Relaxed structures from a DFT study of one Zr atom on free-standing monolayer 1H-WS2 with O in place of one S of the upper face

They can include metastable forms and reference structures, such as a clean host or a free molecule. Learned potentials proposed many of the starting structures, and made any amorphous part.

A slab (OS53W27Zr, net moment 2 μB), relaxed in r2SCAN+rVV10:
82
Lattice="14.2655 8.2362 0 -14.2655 8.2362 0 0 0 17" pbc="T T F"
S -0.001 16.467 6.227
S -1.6 2.745 6.316
S 1.598 2.745 6.316
S -0.001 5.494 6.346
S -11.086 8.249 6.319
S 11.084 8.249 6.32
S -1.587 13.712 6.338
S 1.584 13.712 6.338
S -4.762 2.749 6.357
S 4.76 2.749 6.357
S -9.507 5.489 6.352
S -6.342 5.492 6.365
S -3.175 5.489 6.359
S 3.173 5.489 6.359
S 6.34 5.492 6.365
S 9.505 5.488 6.353
S -7.927 8.24 6.364
S -4.757 8.236 6.368
S -1.589 8.234 6.365
S 1.586 8.234 6.366
S 4.755 8.236 6.368
S 7.925 8.24 6.364
S -6.341 10.981 6.367
S -3.166 10.977 6.366
S -0.001 10.966 6.355
S 3.164 10.978 6.366
S 6.339 10.981 6.367
W -1.563 0.906 7.839
W 1.562 0.906 7.839
W -0.002 14.683 7.842
W -3.163 3.648 7.911
W -0.001 3.641 7.886
W 3.161 3.648 7.911
W -6.34 3.662 7.926
W 6.338 3.662 7.926
W -11.099 6.427 7.896
W -7.932 6.407 7.923
W -4.756 6.403 7.928
W -1.585 6.396 7.919
W 1.583 6.396 7.919
W 4.754 6.403 7.928
W 7.929 6.407 7.923
W 11.097 6.427 7.897
W -3.172 9.149 7.93
W -0.001 9.146 7.927
W 3.169 9.149 7.93
W -9.529 9.155 7.914
W -6.343 9.152 7.929
W 6.341 9.152 7.929
W 9.526 9.155 7.914
W -4.753 11.899 7.925
W -1.57 11.889 7.917
W 1.567 11.889 7.917
W 4.75 11.899 7.924
O -0.001 0.043 8.968
S -1.556 2.692 9.449
S 1.554 2.692 9.449
S -4.745 2.744 9.481
S 4.743 2.744 9.481
S -9.526 5.502 9.475
S -6.345 5.492 9.488
S -3.164 5.474 9.482
S -0.001 5.461 9.469
S 3.162 5.474 9.482
S 6.343 5.492 9.488
S 9.524 5.502 9.476
S -11.163 8.242 9.466
S -7.943 8.24 9.484
S -4.758 8.233 9.492
S -1.585 8.223 9.487
S 1.583 8.223 9.487
S 4.756 8.234 9.492
S 7.941 8.24 9.484
S 11.161 8.242 9.466
S -6.341 10.984 9.488
S -3.164 10.988 9.486
S -0.001 10.978 9.493
S 3.162 10.988 9.486
S 6.338 10.984 9.488
S -1.575 13.779 9.478
S 1.572 13.779 9.477
Zr 0 15.359 10.773

A slab (OS53W27Zr, net moment 2 μB), relaxed in r2SCAN+rVV10:
82
Lattice="14.2655 8.2362 0 -14.2655 8.2362 0 0 0 17" pbc="T T F"
S 0.001 16.457 6.012
S -1.578 13.71 6.145
S 1.578 13.711 6.145
S -1.575 2.745 6.203
S -4.746 2.755 6.206
S 1.568 2.751 6.207
S 4.743 2.755 6.205
S -9.504 5.489 6.177
S -6.336 5.494 6.207
S -3.169 5.487 6.214
S 0 5.486 6.227
S 3.173 5.489 6.207
S 6.337 5.493 6.203
S 9.502 5.485 6.175
S -7.936 8.243 6.2
S -4.759 8.231 6.211
S -1.588 8.23 6.209
S 1.588 8.233 6.204
S 4.759 8.234 6.207
S 7.934 8.243 6.197
S 11.097 8.247 6.154
S -11.102 8.251 6.158
S -6.347 10.979 6.199
S -3.172 10.976 6.191
S -0.001 10.967 6.186
S 3.171 10.979 6.189
S 6.345 10.981 6.199
W -12.761 9.084 7.67
W 12.754 9.08 7.666
W -1.577 11.904 7.74
W 1.576 11.905 7.739
W -3.157 14.643 7.714
W 3.154 14.646 7.717
W -0.001 14.694 7.662
W -6.342 3.661 7.766
W -3.16 3.658 7.775
W -0.011 3.666 7.784
W 3.16 3.668 7.77
W 6.339 3.661 7.765
W -7.937 6.41 7.758
W -4.755 6.403 7.777
W -1.591 6.41 7.784
W 1.599 6.411 7.774
W 4.756 6.406 7.773
W 7.935 6.408 7.755
W -9.536 9.153 7.757
W -6.35 9.153 7.767
W -3.173 9.157 7.767
W 0 9.152 7.767
W 3.172 9.159 7.764
W 6.348 9.154 7.765
W 9.533 9.151 7.755
W -4.753 11.9 7.752
W 4.751 11.902 7.752
O -0.003 16.433 8.762
S -1.587 2.631 9.342
S 1.577 2.644 9.341
S 4.748 2.741 9.326
S -6.354 5.493 9.33
S 3.173 5.487 9.348
S 6.353 5.494 9.327
S -11.17 8.225 9.284
S -7.951 8.238 9.322
S -4.762 8.242 9.333
S 4.761 8.243 9.33
S 7.948 8.237 9.32
S 11.165 8.221 9.282
S -1.59 8.256 9.338
S 1.592 8.254 9.334
S -6.336 10.987 9.325
S -3.161 11.002 9.316
S 0 10.999 9.312
S 3.16 11.002 9.316
S 6.333 10.987 9.325
S 9.512 10.973 9.327
S -4.729 13.737 9.303
S 4.727 13.739 9.305
S -1.546 13.776 9.272
S 1.544 13.777 9.272
S -3.17 5.482 9.352
S 0.005 5.577 9.419
Zr -0.028 3.668 10.988

A slab (OS53W27Zr, net moment 2 μB), relaxed in r2SCAN+rVV10:
82
Lattice="14.2655 8.2362 0 -14.2655 8.2362 0 0 0 17" pbc="T T F"
S 0.007 0.017 6.226
S -1.587 2.768 6.338
S 1.612 2.762 6.321
S -9.496 5.504 6.348
S -11.076 8.263 6.317
S 11.093 8.258 6.338
S -1.568 13.727 6.321
S 1.589 13.73 6.317
S -4.758 2.768 6.356
S 4.772 2.764 6.359
S -6.33 5.509 6.367
S -3.165 5.504 6.367
S 0.011 5.511 6.354
S 3.184 5.503 6.366
S 6.35 5.506 6.369
S 9.517 5.503 6.354
S 1.597 8.25 6.367
S -7.914 8.255 6.361
S -4.744 8.253 6.37
S -1.575 8.252 6.369
S 4.765 8.25 6.371
S 7.935 8.258 6.368
S -6.328 10.997 6.367
S -3.155 10.995 6.366
S 0.011 10.99 6.358
S 3.178 10.994 6.362
S 6.348 10.995 6.367
W -1.538 0.908 7.841
W 1.577 0.914 7.84
W 0.014 14.682 7.84
W -6.334 3.678 7.928
W -3.175 3.666 7.917
W 0.028 3.662 7.897
W 3.175 3.658 7.916
W 6.352 3.674 7.928
W -11.1 6.431 7.888
W -7.924 6.425 7.921
W -4.746 6.423 7.932
W -1.574 6.417 7.926
W 1.594 6.415 7.924
W 4.765 6.418 7.932
W 7.94 6.423 7.926
W -9.514 9.166 7.913
W -6.332 9.167 7.93
W -3.158 9.168 7.931
W 0.013 9.167 7.928
W 3.179 9.168 7.93
W 6.349 9.167 7.932
W 9.523 9.184 7.918
W -4.741 11.916 7.924
W -1.562 11.925 7.915
W 1.589 11.925 7.913
W 4.758 11.918 7.921
W -3.139 14.649 7.897
O -14.216 8.229 8.968
S -1.536 2.724 9.476
S 1.567 2.698 9.467
S -4.747 2.762 9.494
S 4.759 2.752 9.483
S -9.524 5.52 9.471
S -6.34 5.511 9.489
S -3.157 5.496 9.487
S 0.013 5.487 9.476
S 3.175 5.489 9.486
S 6.354 5.505 9.49
S 9.539 5.513 9.477
S -1.572 8.249 9.49
S 1.595 8.247 9.49
S 11.159 8.235 9.478
S -11.145 8.251 9.451
S -7.933 8.253 9.484
S -4.745 8.254 9.494
S 4.763 8.251 9.494
S 7.946 8.254 9.488
S -6.326 10.999 9.49
S -3.148 11.009 9.485
S 0.015 11.007 9.483
S 3.17 11.012 9.484
S 6.341 11.003 9.489
S -1.536 13.796 9.466
S 1.565 13.795 9.45
Zr -0.95 0.572 10.774

A slab (OS53W27Zr, net moment 2 μB), relaxed in r2SCAN+rVV10:
82
Lattice="14.2655 8.2362 0 -14.2655 8.2362 0 0 0 17" pbc="T T F"
Zr 12.619 9.165 6.036
S -14.177 8.207 7.534
S -1.602 2.775 7.747
S 11.011 8.225 7.693
S 1.618 2.738 7.766
S 4.767 2.752 7.823
S -9.507 5.49 7.816
S -6.349 5.499 7.834
S -3.185 5.493 7.822
S 0.008 5.498 7.806
S 3.176 5.494 7.826
S 6.337 5.494 7.833
S -11.074 8.25 7.779
S -7.925 8.241 7.831
S -4.76 8.238 7.837
S -1.589 8.234 7.828
S 1.587 8.238 7.831
S 4.75 8.239 7.84
S 7.905 8.243 7.821
S -6.343 10.979 7.832
S -3.171 10.976 7.821
S 0.002 10.971 7.815
S 3.167 10.98 7.829
S 6.328 10.985 7.835
S 9.48 10.991 7.804
S -4.771 13.714 7.801
S -1.572 13.711 7.755
S 1.585 13.71 7.775
W 12.741 9.099 9.233
W 0.024 3.628 9.335
W -11.114 6.42 9.348
W -12.721 9.122 9.291
W -3.148 14.646 9.325
W -0.001 14.71 9.273
W -3.194 3.638 9.369
W 3.167 3.648 9.375
W -6.348 3.665 9.393
W 6.342 3.664 9.395
W -7.937 6.412 9.393
W -4.758 6.405 9.397
W -1.586 6.392 9.378
W 1.585 6.4 9.386
W 4.753 6.405 9.399
W 7.932 6.413 9.381
W -0.002 9.15 9.39
W -9.523 9.156 9.381
W -6.345 9.153 9.4
W -3.169 9.153 9.393
W 3.163 9.156 9.4
W 6.336 9.155 9.399
W 9.504 9.171 9.372
W -4.751 11.9 9.384
W -1.576 11.911 9.364
W 1.574 11.91 9.375
W 4.743 11.905 9.393
O -0.009 0.009 10.329
S -4.75 2.743 10.949
S -1.554 2.653 10.86
S 1.555 2.682 10.905
S 4.743 2.743 10.949
S -0.002 5.447 10.925
S -9.545 5.511 10.941
S -3.163 5.464 10.942
S 9.546 5.513 10.924
S -11.169 8.245 10.911
S -1.585 8.223 10.95
S 11.18 8.254 10.859
S -3.154 11.002 10.944
S -0.007 10.999 10.94
S -1.545 13.793 10.89
S 1.534 13.795 10.899
S -6.35 5.495 10.959
S 3.16 5.473 10.952
S 6.351 5.497 10.956
S -7.946 8.242 10.957
S -4.754 8.237 10.961
S 1.577 8.23 10.956
S 4.75 8.238 10.964
S 7.944 8.242 10.95
S -6.334 10.99 10.958
S 3.15 11.002 10.955
S 6.331 10.991 10.959

A slab (OS53W27Zr, net moment 2 μB), relaxed in r2SCAN+rVV10:
82
Lattice="14.2655 8.2362 0 -14.2655 8.2362 0 0 0 17" pbc="T T F"
Zr 0 2.041 5.881
S -0.001 0.052 7.794
S -11.105 8.251 7.945
S 11.103 8.251 7.945
S -1.572 13.72 7.939
S 1.57 13.72 7.939
S -4.757 2.746 7.971
S -1.553 2.713 7.957
S 1.551 2.714 7.957
S 4.755 2.746 7.971
S -6.342 5.49 7.979
S -3.169 5.483 7.979
S -0.001 5.478 7.974
S 3.167 5.483 7.979
S 6.339 5.49 7.979
S -7.932 8.238 7.978
S -4.756 8.233 7.984
S -1.586 8.227 7.985
S 1.584 8.227 7.985
S 4.754 8.233 7.984
S 7.93 8.238 7.978
S -6.34 10.978 7.978
S -3.167 10.978 7.975
S -0.001 10.971 7.972
S 3.165 10.978 7.975
S 6.338 10.978 7.978
S -4.755 13.725 7.965
S 4.752 13.725 7.965
W -3.163 3.643 9.534
W 3.161 3.643 9.534
W -7.934 6.406 9.537
W -4.755 6.4 9.545
W -1.582 6.391 9.547
W 1.58 6.391 9.547
W 4.753 6.4 9.545
W 7.932 6.406 9.537
W -12.732 9.105 9.493
W -6.346 9.149 9.543
W -0.001 9.148 9.545
W 6.343 9.149 9.543
W 12.73 9.105 9.493
W -9.531 9.151 9.532
W -3.169 9.151 9.545
W 3.167 9.151 9.545
W 9.529 9.151 9.532
W -7.926 11.894 9.54
W -4.75 11.898 9.536
W -1.577 11.907 9.528
W 1.574 11.907 9.528
W 4.748 11.899 9.536
W 7.924 11.894 9.54
W -3.151 14.651 9.509
W -0.001 14.706 9.462
W 3.148 14.651 9.509
W -0.001 3.653 9.558
O -0.001 16.455 10.55
S -4.746 2.74 11.099
S -1.566 2.679 11.094
S 1.564 2.679 11.094
S 4.744 2.74 11.099
S -6.348 5.489 11.103
S -3.169 5.468 11.105
S -0.001 5.477 11.119
S 3.167 5.468 11.105
S 6.346 5.489 11.103
S -11.152 8.23 11.083
S -7.945 8.236 11.1
S -4.757 8.234 11.107
S -1.586 8.23 11.108
S 1.584 8.23 11.108
S 4.755 8.234 11.107
S 7.943 8.236 11.1
S 11.15 8.23 11.083
S -6.338 10.983 11.103
S -3.16 10.995 11.1
S -0.001 10.992 11.098
S 3.158 10.995 11.1
S 6.335 10.983 11.103
S -4.731 13.737 11.088
S 4.729 13.737 11.088
S -1.543 13.78 11.066
S 1.541 13.78 11.066

A slab (OS53W27Zr), relaxed in r2SCAN+rVV10:
82
Lattice="14.2655 8.2362 0 -14.2655 8.2362 0 0 0 17" pbc="T T F"
S -4.782 2.759 6.477
S -1.577 2.84 6.469
S -9.515 5.492 6.515
S -6.346 5.509 6.504
S -3.179 5.527 6.513
S 6.325 5.482 6.549
S 4.728 8.214 6.532
S 7.888 8.223 6.512
S 11.016 8.18 6.469
S -7.926 8.253 6.529
S -4.751 8.269 6.532
S -1.587 8.251 6.549
S 3.154 10.972 6.529
S 6.32 10.975 6.504
S -0.044 0.024 6.648
S 1.582 2.693 6.599
S 4.735 2.756 6.565
S 0.005 5.495 6.552
S 3.152 5.461 6.57
S 1.568 8.229 6.552
S -11.112 8.251 6.564
S -6.344 10.998 6.552
S -3.154 11.01 6.57
S -0.02 10.992 6.565
S -4.758 13.718 6.551
S 1.563 13.731 6.564
S -1.543 13.753 6.599
W 12.501 9.253 7.982
W 3.15 3.639 8.149
W -6.356 3.668 8.058
W -3.204 3.682 8.05
W -0.006 3.668 8.117
W 6.332 3.662 8.121
W -11.077 6.394 8.104
W -7.925 6.408 8.077
W -4.767 6.427 8.078
W -1.594 6.413 8.102
W 1.577 6.404 8.125
W 4.742 6.397 8.115
W 7.913 6.408 8.101
W 11.084 6.404 8.117
W 3.161 9.144 8.101
W 6.315 9.149 8.078
W -9.498 9.151 8.112
W -6.34 9.16 8.101
W -3.17 9.165 8.115
W -0.007 9.155 8.121
W 9.473 9.167 8.05
W -4.759 11.902 8.125
W -1.578 11.923 8.149
W 1.59 11.883 8.112
W 4.752 11.893 8.077
W -12.664 9.096 8.179
W 0.055 14.654 8.178
S -4.783 2.76 9.622
S -6.345 5.49 9.633
S -3.198 5.495 9.639
O -13.697 7.906 9.602
S 7.906 8.256 9.638
S 6.338 10.984 9.633
S 1.536 2.695 9.728
S -1.616 2.787 9.66
S -9.488 5.476 9.651
S -0.017 5.501 9.679
S 3.16 5.487 9.693
S 6.335 5.497 9.677
S 9.491 5.497 9.679
S -11.024 8.211 9.688
S -7.909 8.225 9.659
S -4.761 8.239 9.662
S -1.595 8.235 9.677
S 1.583 8.24 9.679
S 4.748 8.237 9.662
S 11.042 8.24 9.66
S -9.508 10.973 9.692
S -6.346 10.979 9.679
S -3.173 10.99 9.693
S 0.007 10.982 9.692
S 3.186 10.971 9.659
S 1.641 13.676 9.688
S -1.567 13.793 9.728
Zr 13.372 8.75 10.531

A slab (OS53W27Zr, net moment 2 μB), relaxed in r2SCAN+rVV10:
82
Lattice="14.2655 8.2362 0 -14.2655 8.2362 0 0 0 17" pbc="T T F"
S 11.006 7.642 6.01
W 11.161 9.256 7.385
S -14.213 8.205 7.621
S 1.626 2.737 7.741
S -4.726 2.802 7.658
S -1.572 2.802 7.706
S -9.475 5.483 7.733
S -3.149 5.516 7.749
S -11.039 8.239 7.705
S -7.89 8.244 7.741
S 1.616 13.703 7.713
S -1.551 13.751 7.739
S -6.319 5.493 7.751
S 0.037 5.509 7.756
S 3.195 5.491 7.763
S 6.36 5.496 7.765
S 9.53 5.507 7.761
S -1.559 8.245 7.762
S 1.607 8.249 7.761
S 4.77 8.233 7.77
S 7.929 8.24 7.791
S -4.727 8.25 7.754
S -9.481 10.991 7.751
S -6.314 10.993 7.751
S -3.14 10.996 7.755
S 0.02 10.99 7.755
S 3.192 10.979 7.755
S 6.347 10.971 7.76
W -12.646 9.097 9.245
W 3.191 3.648 9.315
W -6.331 3.656 9.318
W -3.173 3.707 9.328
W 0.045 3.677 9.318
W -11.066 6.407 9.279
W -7.903 6.412 9.304
W -4.734 6.416 9.313
W -1.559 6.409 9.322
W 1.612 6.418 9.323
W 4.772 6.402 9.333
W 7.948 6.409 9.329
W 11.13 6.472 9.284
W -9.48 9.15 9.301
W -6.315 9.161 9.313
W -3.144 9.167 9.321
W 0.023 9.165 9.324
W 3.187 9.158 9.328
W 6.341 9.154 9.342
W -7.9 11.898 9.319
W -4.728 11.905 9.315
W -1.558 11.926 9.314
W 1.611 11.905 9.311
W 4.774 11.902 9.315
W 0.063 14.667 9.252
W 9.49 9.172 9.373
Zr -1.429 0.844 9.547
O -14.055 8.144 10.395
S -11.085 8.227 10.847
S -1.548 13.806 10.842
S 1.592 2.676 10.852
S -4.74 2.778 10.89
S -9.496 5.505 10.864
S -6.33 5.49 10.873
S -3.159 5.521 10.889
S 0.04 5.497 10.886
S 3.185 5.475 10.889
S 6.364 5.482 10.889
S -7.904 8.239 10.871
S -4.734 8.248 10.878
S -1.562 8.245 10.884
S 1.603 8.247 10.89
S 4.756 8.233 10.899
S 7.891 8.206 10.925
S -9.488 10.972 10.875
S -6.311 10.989 10.881
S -3.137 11.006 10.88
S 0.02 11.007 10.879
S 3.188 10.997 10.885
S 6.355 10.998 10.89
S -4.688 13.746 10.859
S 1.608 13.759 10.856
S -1.566 2.887 10.971
S 11 8.197 10.99

A slab (OS53W27Zr, net moment 2 μB), relaxed in r2SCAN+rVV10:
82
Lattice="14.2655 8.2362 0 -14.2655 8.2362 0 0 0 17" pbc="T T F"
S -13.48 7.8 6.277
S 11.231 8.065 6.594
S 1.699 2.792 6.922
S -1.712 3.023 6.905
S -10.741 8.174 6.981
S 1.788 13.513 7.037
S -1.53 13.672 7.024
S -0.004 5.585 7.107
S -9.415 10.991 7.133
S -9.362 5.406 7.201
S 3.192 5.534 7.172
S -3.221 5.643 7.194
S 9.439 5.561 7.233
S -7.776 8.215 7.204
S -1.586 8.291 7.21
S 1.583 8.256 7.222
S -6.309 11.008 7.217
S -3.173 11.02 7.196
S 0.035 10.96 7.181
S -6.287 5.439 7.313
S 6.327 5.518 7.274
S 4.716 8.234 7.317
S -4.726 8.273 7.257
S 3.239 10.916 7.254
S 7.786 8.254 7.433
S 6.357 10.93 7.382
S 9.493 10.881 7.397
Zr -0.807 0.746 7.48
W -12.421 9.085 8.354
W 0.184 14.591 8.389
W 0.048 3.649 8.51
W 11.177 9.5 8.474
W 3.184 3.63 8.634
W -10.999 6.387 8.625
W 11.162 6.534 8.58
W 1.565 6.391 8.735
W -9.405 9.138 8.692
W 1.633 11.87 8.743
W -1.542 11.959 8.695
W -3.178 3.89 8.774
W -7.87 6.418 8.807
W -1.584 6.447 8.751
W 4.703 6.376 8.832
W 3.116 9.129 8.848
W -6.292 9.193 8.806
W -3.143 9.212 8.793
W -0.002 9.171 8.776
W -7.921 11.886 8.772
W -4.742 11.944 8.77
W 7.841 6.405 8.911
W -4.733 6.464 8.851
W 4.76 11.886 8.855
W -6.357 3.67 8.957
W 6.181 9.12 8.99
O -14.06 8.226 9.145
W 8.999 9.101 9.243
S -1.544 2.505 9.93
S 1.557 2.58 10.042
S -11.102 8.234 10.148
S -1.424 13.938 10.086
S -0.007 5.359 10.22
S 1.597 13.826 10.161
S 3.093 5.379 10.298
S -9.528 5.548 10.327
S -7.901 8.272 10.347
S -1.567 8.266 10.342
S -9.551 10.951 10.263
S -0.003 11.046 10.304
S -3.111 11.088 10.316
S -4.633 13.79 10.276
S 6.259 5.395 10.4
S -6.341 5.556 10.437
S -3.109 5.59 10.417
S 1.511 8.185 10.358
S 10.95 8.192 10.376
S -4.714 8.317 10.389
S -6.314 11.032 10.352
S 3.128 10.996 10.395
S -4.747 2.891 10.527
S 4.573 8.158 10.471
S 6.266 11.022 10.505
S 7.559 8.039 10.723

A slab (OS53W27Zr), relaxed in r2SCAN+rVV10:
82
Lattice="14.2655 8.2362 0 -14.2655 8.2362 0 0 0 17" pbc="T T F"
Zr -1.353 0.79 6.232
S 0.58 16.129 6.885
S 1.608 2.768 7.463
S -1.652 2.869 7.498
S -10.974 8.243 7.507
S 10.963 8.235 7.496
S 1.64 13.614 7.508
S -1.592 13.691 7.464
S -4.798 2.77 7.623
S -9.473 5.469 7.588
S -6.344 5.496 7.643
S -3.207 5.515 7.626
S -0.009 5.538 7.562
S 3.176 5.509 7.582
S 6.332 5.5 7.607
S 9.466 5.475 7.56
S -7.9 8.233 7.613
S -4.763 8.239 7.631
S -1.598 8.239 7.609
S 1.588 8.247 7.608
S 4.749 8.241 7.63
S 7.888 8.255 7.624
S -9.484 10.991 7.574
S -6.348 10.973 7.606
S -3.183 10.966 7.583
S 0.005 10.952 7.576
S 3.185 10.96 7.614
S 6.334 10.981 7.642
W -12.711 9.11 8.909
W 0.021 14.684 8.912
W -1.669 0.967 9.019
W 3.159 3.645 9.102
W 0.007 3.662 9.065
W -11.098 6.406 9.081
W 1.579 6.403 9.148
W -9.505 9.162 9.141
W -4.756 11.903 9.147
W -1.577 11.912 9.104
W 1.578 11.884 9.143
W -3.165 14.634 9.064
W -6.355 3.669 9.207
W -3.2 3.674 9.179
W 6.337 3.666 9.164
W -7.936 6.412 9.187
W -4.766 6.421 9.206
W -1.592 6.406 9.166
W 4.746 6.401 9.176
W 7.922 6.412 9.163
W 3.162 9.149 9.19
W -6.344 9.159 9.189
W -3.172 9.161 9.177
W -0.007 9.15 9.166
W 6.323 9.152 9.205
W 9.486 9.17 9.177
W 4.745 11.901 9.187
O -0.048 0.026 9.842
S 1.536 2.63 10.581
S -11.215 8.259 10.601
S -1.51 13.825 10.583
S 1.506 13.816 10.604
S -1.533 2.717 10.658
S 4.72 2.75 10.703
S 0.006 5.442 10.688
S 3.144 5.447 10.707
S -9.565 5.522 10.72
S 6.342 5.49 10.733
S -1.585 8.235 10.735
S 1.568 8.221 10.734
S 11.149 8.205 10.656
S -7.956 8.252 10.743
S -6.337 11.004 10.733
S -3.147 11.025 10.707
S -0.022 11.008 10.705
S 3.142 10.999 10.744
S -4.709 13.747 10.686
S -4.757 2.745 10.763
S -6.359 5.505 10.768
S -3.164 5.493 10.752
S 4.736 8.221 10.758
S 7.928 8.228 10.75
S -4.754 8.261 10.759
S 6.319 10.989 10.767

A slab (OS53W27Zr, net moment 2 μB), relaxed in r2SCAN+rVV10:
82
Lattice="14.2655 8.2362 0 -14.2655 8.2362 0 0 0 17" pbc="T T F"
S -0.012 15.689 5.684
Zr -0.017 0.756 7.301
S -1.605 2.694 8.161
S 1.573 2.694 8.16
S 4.749 2.748 8.171
S -6.359 5.501 8.175
S -3.186 5.486 8.174
S -0.016 5.477 8.173
S 3.155 5.486 8.174
S 6.328 5.501 8.175
S 9.504 5.503 8.172
S -11.153 8.24 8.158
S -7.95 8.246 8.174
S -4.766 8.248 8.176
S -1.599 8.245 8.175
S 1.567 8.245 8.174
S 4.734 8.248 8.176
S 7.919 8.246 8.174
S 11.122 8.239 8.158
S -6.349 10.991 8.175
S -3.169 11.01 8.174
S -0.016 11.009 8.172
S 3.138 11.01 8.174
S 6.318 10.991 8.175
S 9.485 10.984 8.171
S 4.73 13.74 8.171
S -1.57 13.794 8.157
S 1.538 13.794 8.157
W -3.191 3.643 9.733
W -0.015 3.633 9.737
W 3.159 3.643 9.732
W 6.327 3.667 9.736
W -11.13 6.433 9.728
W -7.948 6.417 9.736
W -4.767 6.411 9.736
W -1.599 6.401 9.732
W 1.567 6.401 9.732
W 4.736 6.411 9.735
W 7.916 6.417 9.736
W 11.098 6.433 9.728
W -9.544 9.158 9.735
W -6.357 9.16 9.736
W -3.179 9.171 9.736
W -0.016 9.168 9.735
W 3.147 9.171 9.736
W 6.326 9.16 9.736
W 9.513 9.158 9.735
W -4.761 11.912 9.735
W -1.584 11.945 9.733
W 1.552 11.944 9.733
W 4.73 11.912 9.735
W 7.907 11.903 9.737
W -0.016 14.83 9.66
W -12.736 9.065 9.755
W 12.705 9.064 9.755
O -0.016 0.025 10.84
S -4.765 2.75 11.299
S -1.572 2.709 11.298
S 1.541 2.709 11.298
S 4.734 2.75 11.298
S -6.358 5.5 11.299
S -3.182 5.477 11.295
S -0.016 5.472 11.29
S 3.15 5.477 11.294
S 6.326 5.5 11.298
S 9.511 5.505 11.295
S -11.134 8.231 11.315
S -7.95 8.247 11.297
S -4.765 8.247 11.297
S -1.597 8.242 11.295
S 1.566 8.242 11.294
S 4.734 8.247 11.296
S 7.918 8.247 11.297
S 11.103 8.231 11.316
S -6.35 10.992 11.298
S -3.166 11.013 11.297
S -0.016 11.014 11.293
S 3.135 11.013 11.297
S 6.318 10.991 11.298
S 4.723 13.741 11.295
S -1.534 13.82 11.273
S 1.503 13.821 11.273

A slab (OS53W27Zr, net moment 2 μB), relaxed in r2SCAN+rVV10:
82
Lattice="14.2655 8.2362 0 -14.2655 8.2362 0 0 0 17" pbc="T T F"
S 13.889 8.023 6.683
S 3.149 5.777 6.943
S -7.691 8.08 6.943
S 10.897 8.17 6.945
S -1.745 13.595 6.946
S -1.637 2.711 6.993
S 1.611 2.864 7.049
S -6.282 5.41 7.038
S 9.397 5.429 7.015
S -3.158 5.454 7.04
S -0.014 5.524 7.04
S -10.984 8.205 7.049
S -4.691 8.176 7.048
S -1.589 8.229 7.038
S 7.837 8.218 7.027
S 1.541 8.332 7.038
S 4.731 8.327 7.048
S -3.233 10.921 7.028
S 9.484 10.94 7.022
S -0.053 10.986 7.024
S 3.14 11.017 7.04
S 6.328 10.988 7.037
S 1.525 13.706 6.995
S 4.773 13.704 7.042
S 4.748 2.745 7.079
S 6.281 5.491 7.064
S -6.373 10.936 7.065
Zr 1.016 0.593 8.471
W 10.989 6.349 8.539
W 12.487 9.029 8.471
W -0.206 14.544 8.473
W 3.147 1.821 8.636
W -3.182 3.601 8.583
W -0.076 3.67 8.577
W 6.343 3.666 8.636
W 3.145 4.215 8.635
W -7.832 6.323 8.616
W -4.721 6.346 8.616
W -1.59 6.406 8.605
W 7.861 6.399 8.604
W 1.556 6.533 8.615
W 4.729 6.526 8.629
W -9.046 8.857 8.636
W -6.252 9.074 8.629
W -3.157 9.118 8.615
W 9.429 9.103 8.581
W -0.042 9.191 8.608
W 3.132 9.217 8.617
W 6.314 9.185 8.615
W 7.935 11.847 8.607
W -4.797 11.85 8.604
W -1.671 11.857 8.582
W 1.524 11.923 8.585
W 4.749 11.898 8.606
W 3.137 14.578 8.578
O 13.854 8.005 9.649
S -1.606 2.612 10.099
S 1.572 2.851 10.149
S 9.453 5.462 10.149
S 11.007 8.163 10.123
S -1.696 13.695 10.123
S 1.455 13.783 10.1
S 4.752 2.746 10.207
S -6.281 5.398 10.19
S -3.145 5.424 10.168
S -0.025 5.493 10.157
S 6.306 5.508 10.184
S -11.013 8.178 10.15
S -4.678 8.171 10.195
S -1.583 8.226 10.184
S 7.875 8.223 10.176
S 1.532 8.339 10.19
S 4.734 8.341 10.195
S -6.346 10.949 10.184
S 9.511 10.92 10.159
S -3.21 10.951 10.177
S -0.056 11.018 10.16
S 3.121 11.043 10.168
S 6.329 10.994 10.184
S 4.742 13.71 10.157
S 3.138 5.787 10.317
S -7.688 8.065 10.317
